Simulation summary

compound & space group & case & functional & remark & result \\
\hline
rutile SnO2 & P42/mnm & interstitial Mn & HSE06 hybrid DFT & a lower state may be missing; this method missed its lab check on levels & ZPL (h⁺ capture at q = +2) 2.04 eV; relaxation energy for hole capture in charge state +2 1.32 eV; average phonon energy ⟨ħω⟩ for hole trapping at a defect of charge +2 67 meV; lower bound on the electron–phonon coupling strength (Huang–Rhys S) for hole capture at defect charge +2 19.8; classical barrier for nonradiative hole capture in charge state +2 0.10 eV \\
ScAl$_7$N$_8$ & Cm, no. 8 & tin incorporated on the aluminum sublattice, atomically ordered alloy, substitution at the 2a Wyckoff site, 4 neighbouring N atoms, average site–N distance 1.91 Å & r²SCAN with HSE06 band edges & a charge may not be stable; this method missed its lab check on levels & ZPL (h⁺ capture at q = 0) 4.16 eV; relaxation energy for hole capture in charge state 0 1.09 eV; average phonon energy ⟨ħω⟩ for hole trapping at a defect of charge 0 62 meV; lower bound on the electron–phonon coupling strength (Huang–Rhys S) for hole capture at defect charge 0 17.7; classical barrier for nonradiative hole capture in charge state 0 2.16 eV; PL FWHM (300 K, hole capture, initial charge 0) 0.67 eV \\
Dy2O3 & Ia-3 & Si on O's site & r²SCAN with HSE06 band edges & an unsure finite-size correction & ZPL (h⁺ capture at q = +3) 3.27 eV; relaxation energy for hole capture in charge state +3 0.95 eV; average phonon energy ⟨ħω⟩ for hole trapping at a defect of charge +3 50 meV; lower bound on the electron–phonon coupling strength (Huang–Rhys S) for hole capture at defect charge +3 19.1; classical barrier for nonradiative hole capture in charge state +3 1.41 eV; PL FWHM (300 K, hole capture, initial charge +3) 0.59 eV \\
alpha-Si$_3$N$_4$ & - & interstitial phosphorus atom & HSE06 hybrid DFT & a lower state may be missing; this method missed its lab check on levels & ZPL (h⁺ capture at q = -1) 3.36 eV; relaxation energy for hole capture in charge state -1 1.22 eV; average phonon energy ⟨ħω⟩ for hole trapping at a defect of charge -1 66 meV; lower bound on the electron–phonon coupling strength (Huang–Rhys S) for hole capture at defect charge -1 18.5; classical barrier for nonradiative hole capture in charge state -1 0.94 eV; emission maximum assuming radiative hole capture by a center of charge -1 2.14 eV \\
4H-SiC & P63mc & Ni on Si's site, on the 2b site with 4 C neighbours at a mean 1.89 Å & HSE06 hybrid DFT & this method missed its lab check on levels & ZPL (h⁺ capture at q = -2) 2.28 eV; relaxation energy for hole capture in charge state -2 0.30 eV; average phonon energy ⟨ħω⟩ for hole trapping at a defect of charge -2 91 meV; lower bound on the electron–phonon coupling strength (Huang–Rhys S) for hole capture at defect charge -2 3.2; classical barrier for nonradiative hole capture in charge state -2 3.30 eV; emission maximum assuming radiative hole capture by a center of charge -2 1.98 eV \\
YAG (Y3Al5O12) & Ia-3d & W on Y's site & DD-RSH-CAM & - & ZPL energy for electron capture by the +2 charge state 4.22 eV; lattice reorganization energy λ (e⁻ capture, initial q = +2) 1.41 eV; avg. phonon energy (e⁻ capture at q = +2) 74 meV; lower bound to the Huang-Rhys S factor for electron capture at a centre in charge state +2 19.2; classical NMP barrier (e⁻ capture, initial charge state +2) 1.39 eV; vertical emission energy for radiative electron capture by the +2 state 2.81 eV \\
sinoite (Si$_2$ON$_2$) & - & vanadium incorporated on the silicon sublattice & DD-RSH-CAM & this method missed its lab check on levels & ZPL energy for electron capture by the 0 charge state 4.48 eV; lattice reorganization energy λ (e⁻ capture, initial q = 0) 1.07 eV; avg. phonon energy (e⁻ capture at q = 0) 119 meV; lower bound to the Huang-Rhys S factor for electron capture at a centre in charge state 0 9.0; classical NMP barrier (e⁻ capture, initial charge state 0) 2.71 eV; vertical emission energy for radiative electron capture by the 0 state 3.41 eV \\
wurtzite CdS & P63mc & interstitial Al & DD-RSH-CAM & a lower state may be missing; the guest may have taken a host atom's site; a charge may not be stable; this method missed its lab check on levels & ZPL (h⁺ capture at q = +2) 2.07 eV; relaxation energy for hole capture in charge state +2 0.53 eV; average phonon energy ⟨ħω⟩ for hole trapping at a defect of charge +2 31 meV; lower bound on the electron–phonon coupling strength (Huang–Rhys S) for hole capture at defect charge +2 17.0; classical barrier for nonradiative hole capture in charge state +2 1.11 eV; emission maximum assuming radiative hole capture by a center of charge +2 1.53 eV \\
fluorite CaF$_2$ & - & tungsten incorporated on the calcium sublattice & DD-RSH-CAM & - & ZPL energy for electron capture by the +3 charge state 7.55 eV; lattice reorganization energy λ (e⁻ capture, initial q = +3) 3.15 eV; avg. phonon energy (e⁻ capture at q = +3) 51 meV; lower bound to the Huang-Rhys S factor for electron capture at a centre in charge state +3 61.2; classical NMP barrier (e⁻ capture, initial charge state +3) 1.54 eV; vertical emission energy for radiative electron capture by the +3 state 4.40 eV \\
B-Nb$_2$O$_5$ & - & germanium incorporated on the niobium sublattice & r²SCAN with HSE06 band edges & this method missed its lab check on levels & ZPL energy for electron capture by the 0 charge state 2.91 eV; lattice reorganization energy λ (e⁻ capture, initial q = 0) 0.62 eV; avg. phonon energy (e⁻ capture at q = 0) 62 meV; lower bound to the Huang-Rhys S factor for electron capture at a centre in charge state 0 10.1; classical NMP barrier (e⁻ capture, initial charge state 0) 2.10 eV; PL band width W(300 K) for electron capture by the 0 state 0.51 eV \\
B-Ta$_2$O$_5$ & C2/c, no. 15 & interstitial aluminum atom & r²SCAN with HSE06 band edges + a polaron self-interaction correction & a lower state may be missing & ZPL (h⁺ capture at q = +2) 4.03 eV; relaxation energy for hole capture in charge state +2 0.82 eV; average phonon energy ⟨ħω⟩ for hole trapping at a defect of charge +2 83 meV; lower bound on the electron–phonon coupling strength (Huang–Rhys S) for hole capture at defect charge +2 9.9; classical barrier for nonradiative hole capture in charge state +2 3.15 eV; PL FWHM (300 K, hole capture, initial charge +2) 0.64 eV \\
wurtzite AlN & P6$_3$mc, no. 186 & interstitial carbon atom & HSE06 hybrid DFT & a lower state may be missing; this method missed its lab check on levels & ZPL (h⁺ capture at q = 0) 2.85 eV; relaxation energy for hole capture in charge state 0 1.24 eV; average phonon energy ⟨ħω⟩ for hole trapping at a defect of charge 0 107 meV; lower bound on the electron–phonon coupling strength (Huang–Rhys S) for hole capture at defect charge 0 11.6; classical barrier for nonradiative hole capture in charge state 0 0.53 eV; emission maximum assuming radiative hole capture by a center of charge 0 1.61 eV \\
cubic Y$_2$O$_3$ & Ia$\bar{3}$, no. 206 & tantalum incorporated on the yttrium sublattice, 24d site, 6-fold O coordination, mean distance 2.28 Å & DD-RSH-CAM & a charge may not be stable & ZPL (h⁺ capture at q = +1) 5.64 eV; relaxation energy for hole capture in charge state +1 1.25 eV; average phonon energy ⟨ħω⟩ for hole trapping at a defect of charge +1 75 meV; lower bound on the electron–phonon coupling strength (Huang–Rhys S) for hole capture at defect charge +1 16.8; classical barrier for nonradiative hole capture in charge state +1 3.84 eV; emission maximum assuming radiative hole capture by a center of charge +1 4.39 eV \\
monoclinic As2Se3 & P21/c & C on Se's site, on the 4e site with 2 As neighbours at a mean 2.41 Å & r²SCAN+rVV10 with HSE06 band edges & a lower state may be missing & ZPL (h⁺ capture at q = -2) 1.34 eV; relaxation energy for hole capture in charge state -2 0.32 eV; average phonon energy ⟨ħω⟩ for hole trapping at a defect of charge -2 25 meV; lower bound on the electron–phonon coupling strength (Huang–Rhys S) for hole capture at defect charge -2 12.7; classical barrier for nonradiative hole capture in charge state -2 0.80 eV; PL FWHM (300 K, hole capture, initial charge -2) 0.32 eV \\
quartz (SiO$_2$) & P3$_2$21, no. 154 & chromium incorporated on the silicon sublattice & r²SCAN with HSE06 band edges & this method missed its lab check on levels & ZPL (h⁺ capture at q = -1) 5.09 eV; relaxation energy for hole capture in charge state -1 1.44 eV; average phonon energy ⟨ħω⟩ for hole trapping at a defect of charge -1 95 meV; classical barrier for nonradiative hole capture in charge state -1 2.32 eV; PL FWHM (300 K, hole capture, initial charge -1) 0.89 eV \\
trigonal Te & P3$_1$21, no. 152 & interstitial arsenic atom & r²SCAN+rVV10 with HSE06 band edges & an unsure finite-size correction; a lower state may be missing; this method missed its lab check on levels & ZPL energy for electron capture by the +3 charge state 0.35 eV; lattice reorganization energy λ (e⁻ capture, initial q = +3) 0.13 eV; avg. phonon energy (e⁻ capture at q = +3) 9 meV; lower bound to the Huang-Rhys S factor for electron capture at a centre in charge state +3 13.2; classical NMP barrier (e⁻ capture, initial charge state +3) 0.10 eV; PL band width W(300 K) for electron capture by the +3 state 0.19 eV \\